Calculated properties

When a Sb_Te center (next to 5 Pb and 1 Sn) in monoclinic HgSn2Pb3Te6 (#6) (1 in 12) is calculated with r²SCAN (remark: doubtful: the cells may differ in a second way, such as a distortion that only some of them made, so their differences needn't come from the stated change), the cell parameter a is 7.957 Å and the unit cell dimension c is 11.09 Å.

We ran GGA-PBEsol on an O_N center in cubic CdCo3N (#221) (25% O) and found that its cell parameter a is 3.796 Å, its average distance from the dopant site to its 6 nearest neighbors is 1.939 Å and its relative change in volume per atom is 0.948 %.

We ran HSE on an Ir_Si center in alpha-cristobalite SiO2 (1 in 8) and found that its cell parameter a is 5.021 Å, its unit cell dimension c is 7.549 Å, its average distance from the dopant site to its 4 nearest neighbors is 1.877 Å and its relative change in volume per atom is 3.480 %.

We ran r²SCAN on V15Mn (Cmmm) and found that its cell parameter a is 5.926 Å, its cell parameter along the b axis is 8.385 Å and its unit cell dimension c is 8.389 Å.

When F substituting for O in CaBiO2I (Cmcm) (1 in 12) is calculated with r²SCAN, the cell parameter a is 5.841 Å, the cell parameter along the b axis is 13.20 Å, the unit cell dimension c is 5.678 Å, the average distance from the dopant site to its 4 nearest neighbors is 2.422 Å and the relative change in volume per atom is 0.725 %.

We ran r²SCAN on monoclinic GaCuMg4 (#15) and found that its cell parameter a is 7.956 Å, its cell parameter along the b axis is 12.24 Å, its unit cell dimension c is 5.093 Å, its ρ is 3.303 g/cm^3, its average distance from each atom to its closest neighbor is 2.672 Å and its β (conventional cell) is 110.8 °.

We ran r2SCAN+D3(BJ) on a Bi_Se center (site 1 of 3) in trigonal Pt5S5Se3Te2 (#156) (1 in 9) and found that its cell parameter a is 3.726 Å, its unit cell dimension c is 25.22 Å, its average distance from the dopant site to its 3 nearest neighbors is 2.715 Å and its relative change in volume per atom is -0.166 %.

We ran r²SCAN on trigonal Co8WNbTa2 (#156) and found that its cell parameter a is 4.763 Å and its unit cell dimension c is 7.792 Å.

When a Ga_Si center in tetragonal MnCu2SiS4 (#121) (1 in 5) is calculated with r²SCAN, the cell parameter a is 5.350 Å, the unit cell dimension c is 10.33 Å, the average distance from the dopant site to its 4 nearest neighbors is 2.278 Å and the relative change in volume per atom is 0.667 %.

When monoclinic Sn2AgAs3 (#9) is calculated with GGA-PBEsol, the cell parameter a is 7.336 Å, the cell parameter along the b axis is 12.81 Å, the unit cell dimension c is 7.385 Å, the ρ is 5.777 g/cm^3, the average distance from each atom to its closest neighbor is 2.555 Å and the β (conventional cell) is 109.2 °.

When monoclinic MnPSe4 (#12) is calculated with rVV10, the cell parameter a is 11.98 Å, the cell parameter along the b axis is 3.555 Å, the unit cell dimension c is 6.235 Å, the ρ is 5.101 g/cm^3, the average distance from each atom to its closest neighbor is 2.476 Å and the β (conventional cell) is 99.79 °.

When a Mo_Cu center in delafossite CuLaO2 (1 in 8) is calculated with r²SCAN, the cell parameter a is 3.846 Å, the unit cell dimension c is 17.14 Å, the average distance from the dopant site to its 2 nearest neighbors is 2.048 Å and the relative change in volume per atom is 1.149 %.